According to r²SCAN+rVV10, (Zn, Si) co-doped layered hexagonal AlN with 16.7% Zn and 16.7% Si on the cation sites, layers held flat (-2% biaxial strain relative to the wurtzite phase's (0001) plane, one Al32Zn8Si8N48 SQS cell) (remark: not checked against measurements) has a relative energy with respect to the wurtzite film of 632.9 meV per formula unit.

According to r2SCAN, O_As substitutional defect at a 30° Shockley partial with Al core in aluminium arsenide (AlAs) (space group F-43m, #216) (Burgers vector 1/6⟨112⟩, line along ⟨110⟩, glide plane (111), core structure: glide set, with its core atoms paired along the line, one defect per 16.1 Å of line) (remark: this method missed its lab check in Si; includes the potential of a charged line, which depends on the cell) has a binding energy to the dislocation (positive = attractive) at a Fermi level 0.69 eV above the VBM of 1.11 eV and a binding energy to the dislocation (positive = attractive) at a Fermi level 1.4 eV above the VBM of 1.05 eV.